Computed values

## non-crystalline HfO2 with 6.7 surface OH groups per square nanometer, reaction HfCl4 → HfCl3* + Cl* at a full inhibitor layer of FC6H4NH2 (bound by FC6H4NH2 + OH* → C6H5NF* + H2O; 3.3 per nm²), 1.19 nm² cell
HSE06-D3(BJ)//r2SCAN+rVV10 results
remark: not checked against measurements; one patch of a glass that a learned potential made
reaction energy with the products still adsorbed, referenced to the separated reactants: -2.08 eV

## bare (100) face of TiN, WOCl4 adsorbed on a full inhibitor layer of butanethiol (bound by BuSH → C4H9S* + ½ H2; 5.6 per nm²), less one molecule per cell,, 1.78 nm² cell
rev-vdW-DF2//r2SCAN+rVV10 results
remark: not checked against measurements; it binds more strongly between the inhibitors; the adsorbed precursor is ionized, so this holds only at about one per cell; the reference layer relaxed to a lower form
energy of molecular adsorption, with negative values meaning bound: -0.81 eV